| crystal | space group | case | functional | mean nearest-neighbor distance dNN(B) [Å] |
|---|---|---|---|---|
| orthorhombic ScCoBC | No. 25 | 1:1 superlattice | DFT-PBEsol | 1.622 |